Sn3Pb2BaO9 in #123
functional: optB88-vdW
calculated Eg (direct): 0.834 eV

Li7NaO4 in #8, +1% biaxial strain in (010), no Poisson relaxation
functional: HSE06@PBE
calculated Eg (direct): 5.873 eV

PbO, 2D slab, uniaxial strain εyy = +1.2%, y in-plane and ⊥ shortest lattice vector
functional: r²SCAN
in-plane strain perpendicular to the loading direction: -0.305 %

MoW7 in #12, ε_biax = +1% in the (001) plane
functional: GGA-PBE
a-axis lattice constant: 5.567 Å
unit-cell parameter b: 18.20 Å
cell length c: 2.739 Å
theoretical density: 17.59 g/cm3
average distance from each atom to its closest neighbor: 2.739 Å
shortest Mo nearest-neighbour distance: 2.739 Å

Zn4GeS6 in #9, in the Zn4SiS6 lattice
functional: GGA-PBEsol
average distance from each atom to its closest neighbor: 2.265 Å
⟨d⟩ from the Ge site to its 4 NNs: 2.162 Å

TiAl2 in Cmmm
functional: GGA-PBEsol
maximum first-shell Ti–neighbour separation r_max: 2.985 Å

Sc2InGaO6 in R3, +1% biaxial strain in the (0001) plane
functional: r²SCAN
calculated Eg (direct): 3.839 eV

MoWS4 in #187
functional: rev-vdW-DF2
elastic constant C33: 52.69 GPa
elastic constant C44: 17.12 GPa
νH: 0.212

karrooite (Ti2MgO5), ε_biax = +1.5% in the (001) plane
functional: rigid-ion Morse (force field)
strain energy: 5.435 meV per atom
average in-plane stress (tensile positive): 4.861 GPa

CuNi6Co in #123, under uniaxial strain of +1.6% in the [001] direction, other dimensions fixed
functional: EAM (force field)
strain energy: 2.021 meV per atom
uniaxial stress (tension positive): 3.604 GPa

baddeleyite-type TiO2 in #14
functional: LDA
remark: doubtful
reciprocal of the direction-averaged inverse hole effective mass: 1.278 mₑ
measured: TiO2 (anatase, I41/amd): hole mass 0.8 m_e

hexagonal Na3Sb in P63/mmc, +3% uniaxial strain along [1-100], other dimensions held
functional: PET-OMat-S (machine-learned potential)
remark: without LO-TO splitting
highest-frequency Γ mode without LO–TO splitting: 189 1/cm

V4ZrN5 in #166
functional: MACE-MPA-0 (machine-learned potential)
remark: without LO-TO splitting
highest-frequency Γ mode without LO–TO splitting: 464 1/cm

Sn2SSe in #156, in the Pb2SSe lattice
functional: GGA-PBEsol
calculated electronic band gap: 0.00 eV

CdBi2 in #139, in the Bi2Pd lattice
functional: PBE+D3(BJ)
lowest optical phonon frequency at Γ (imaginary shown as negative): 46.98 1/cm

Nb2Ti2CN3 in #47, +2% biaxial strain in (100), no Poisson relaxation
functional: LDA
remark: doubtful: the k-mesh, or the interpolation on it, may be too coarse
near-Fermi-level density of states (DOS, window half-width ≈ 0.2 eV): 0.412 states/eV per atom